According to r2SCAN, a free-standing 2D crystal of Bi2Pb3Sb4Te12 has a conduction-band effective mass of 0.11 m_e.
According to PBE+D3(BJ), ZrNBr (Pmmn) (remark: doubtful) has a conduction-band effective mass of 0.47 m_e.
At the PBEsol level, ZnSiS3 (Cc) (remark: doubtful) shows a conduction-band effective mass of 0.49 m_e.
According to r²SCAN+D3(BJ)-ATM, SnCs4GeICl11 (Cm, #8) has a conduction-band effective mass of 0.56 m_e.
At the WC level, SnSi2O6 (C222, #21) shows a conduction-band effective mass of 1.21 m_e.
According to PW91, NbScLi2Na2N4 (Pm, #6) has a conduction-band effective mass of 0.44 m_e.
At the PBEsol level, AgKCsSbCl6 (F-43m, #216) shows a conduction-band effective mass of 0.35 m_e.
At the PBE level, pyrochlore Hf2La2O7 (Fd-3m, #227) shows a conduction-band effective mass of 2.42 m_e.
At the PBEsol level, the magnesium cadmium zinc oxide MgCdZn2O4 (Cm, #8) shows a conduction-band effective mass of 0.16 m_e.
According to r2SCAN, TiHfSrBaO6 (Pmm2, #25) has a conduction-band effective mass of 0.71 m_e.
According to PBE+D3(BJ), the indium gallium selenide InGaSe2 (P3m1, #156) has a conduction-band effective mass of 0.08 m_e.
At the r²SCAN+D4 level, Ga2Al2SiO8 (C2/m) shows a conduction-band effective mass of 0.36 m_e.
According to LDA+U, the barium strontium hafnium oxide BaSrHf2O6 (I-42m, #121) has a conduction-band effective mass of 0.60 m_e.
According to optB88-vdW, the gallium scandium aluminum nitride GaSc2AlN4 (Pm, #6) has a conduction-band effective mass of 0.35 m_e.
At the PBE level, Cs3Rb3Cl3IBr2 (Cmm2) shows a conduction-band effective mass of 0.33 m_e.
At the PBE level, PbTiSrBaO6 (Pmm2, #25) shows a conduction-band effective mass of 0.68 m_e.